Simulation summary

rhombohedral RhPd3Te6 [No. 146]
functional: rev-vdW-DF2
remark: doubtful
DOS within ~0.4 eV of EF: 0.489 states/eV per atom

tetragonal TaIr3Al2 [No. 123], neutral Ir vacancy (13-fold site), 24-atom cell
functional: optB86b-vdW
DOS within ~0.4 eV of EF: 0.350 states/eV per atom

tetragonal ScZn2Ga [No. 123]
functional: HSE06 hybrid DFT
DOS within ~0.4 eV of EF: 0.448 states/eV per atom

orthorhombic Mg5ZnGa6 [No. 71], Al-for-Mg substitution (site 1 of 3), 1 in 15
functional: r2SCAN meta-GGA
DOS within ~0.4 eV of EF: 0.319 states/eV per atom

orthorhombic Ir8AgPtCu2 [No. 44]
functional: vdW-DF-cx
DOS within ~0.4 eV of EF: 1.233 states/eV per atom
energy relative to the composition-weighted average of Ir4AgCu and Ir4PtCu in their Amm2 forms: -0.562 meV/atom

L12 ZrRh3, Hf-for-Zr substitution, 1 in 8
functional: DFT (PBEsol)
DOS within ~0.4 eV of EF: 0.917 states/eV per atom

triclinic Si5CGe4 [No. 1]
functional: rSCAN
DOS within ~0.4 eV of EF: 0.044 states/eV per atom

tetragonal Hf2ZrInC [No. 123]
functional: r2SCAN+rVV10
DOS within ~0.4 eV of EF: 0.497 states/eV per atom

tetragonal YSc4 [No. 139]
functional: HISS
DOS within ~0.4 eV of EF: 1.378 states/eV per atom

hexagonal Ru4Rh3 [No. 176], neutral Rh vacancy, 28-atom cell
functional: r2SCAN meta-GGA
DOS within ~0.4 eV of EF: 1.007 states/eV per atom

tetragonal Ti3VMn4 [No. 123]
functional: HSE06 hybrid DFT
remark: doubtful: the average over energy may be far from the value at the Fermi level itself, and can even change the other way
DOS within ~0.4 eV of EF: 0.773 states/eV per atom

trigonal AlB3P2As2 [No. 156], neutral As vacancy (4-fold site), 32-atom cell
functional: TASK
DOS within ~0.4 eV of EF: 0.140 states/eV per atom